DFT results

- Mo2Ga2C in #194, lithium on the gallium site, sublattice concentration 1/16: PET-OMat-S (machine-learned potential) substitutional energy 0.88 eV
- WSiC2 in #160: PET-OMat-S (machine-learned potential) average volume per atom 11.7 A^3/atom
- Ti3SnC in #127: PET-MAD-S 1.6 (machine-learned potential) (remark: doubtful) bulk modulus B 141 GPa
- Cs2CaZn2S4 in #12: WC average volume per atom 25.6 A^3/atom
- NaRaIrH6 in #216: r2SCAN+rVV10+SOC average volume per atom 13.8 A^3/atom
- Mn13Si3 in Pm-3m, neutral Si-on-Mn antisite (site 2 of 4), 32-atom cell, Si-rich: DFT (PBEsol) formation energy -2.03 eV
- NaLi4NBr2 in #166, (11-20) slab, 5.7-Å-thick slab: MACE-MPA-0 (machine-learned potential) specific surface energy 0.25 J m-2
- TiTaCo3Cu in #160, neutral missing titanium atom, relative to the pure elements, supercell of 24 atoms: hybrid DFT (HSE06) (remark: doubtful: it includes the strain energy of another functional's geometry) formation energy -4.74 eV
- epsilon1-tricopper germanide, (001) slab, 13.5-Å-thick slab: DFT (r2SCAN) density of electronic states g(E) within roughly 0.2 eV on either side of the Fermi level 0.284 states/eV per atom
- Co2Fe in #140: MEAM (force field) average volume per atom 12.3 A^3/atom
- Zr3N2 in #167, lead on the zirconium site, 16.7% Pb-doped: DFT (r2SCAN) unit-cell parameter c 15.96 angstrom, average distance from the impurity site to the 4 nearest atoms 2.762 angstrom, lattice volume change on a per-atom basis 6.528 %
- YScInN3 in P2/m, neutral N interstitial, 24-atom cell, from the pure elements: DFT (r2SCAN) formation energy 2.12 eV
- A15 Ti3Pt, palladium on the platinum site, sublattice concentration 1/8: DFT (PBEsol) density of electronic states g(E) within roughly 0.4 eV on either side of the Fermi level 1.223 states/eV per atom
- LiMnSb in #129, neutral manganese antisite on the antimony site, 24-atom supercell: DFT (PBEsol) net spin magnetization integrated over the cell 1.992 Bohr magnetons, highest spin magnetic moment among all atomic sites 3.817 Bohr magnetons
- Pd4Ni2Pt3 in #42: DFT (LDA) density of electronic states g(E) within roughly 0.4 eV on either side of the Fermi level 1.596 states/eV per atom, spin polarisation in the vicinity of the Fermi level -24.64 %, highest spin magnetic moment among all atomic sites 0.766 Bohr magnetons
- germanium(IV) oxide (GeO2) in #12: rigid-ion Morse (force field) GH 112.0 GPa, E_Hill 287.5 GPa, Poisson's ratio (Voigt–Reuss–Hill average) 0.284, polycrystalline longitudinal sound velocity 7.965 km s⁻¹, polycrystalline shear wave velocity 4.374 km s⁻¹, θD from the mean sound velocity 676.1 K [measured: GeO2 (amorphous): Young's modulus = 43 GPa, Poisson's ratio = 0.192, longitudinal speed of sound = 3510 m/s, or 3.51 km/s, transverse speed of sound = 2.21 km/s (290 K), Debye temperature = 309 K (low-temperature limit); GeO2 (amorphous, vitreous): shear modulus = 18.1 GPa (298 K)]